Calculated properties

Crystal & Symmetry & Case & Functional & Result & experiment \\
\hline
fcc Co & - & (111) face, 8.0 Å film & PBEsol & total magnetic moment per atom 1.66 μB/atom & - \\
trigonal Ta$_{2}$VC$_{3}$ & P$\bar{3}$m1 & (10$\bar{1}$0) face, 5.4 Å film & MACE-MPA-0 (machine-learned potential) & E$_{surf}$ 2.75 J/m² & - \\
ThCr2Si2-type LaCo$_{2}$P$_{2}$ & - & chlorine substitutional on phosphorus (Cl$_{P}$), 25% Cl & PBE & electronic DOS in a window of about ±0.4 eV centered on the Fermi energy 0.833 states/eV per atom & - \\
wurtzite SiC & - & - & PBE & calculated largest eigenvalue gap in the neighborhood of the Fermi level 2.307 eV; calculated gap between the highest occupied and lowest unoccupied levels 2.307 eV & band gap = 3.3 eV (2H, indirect) \\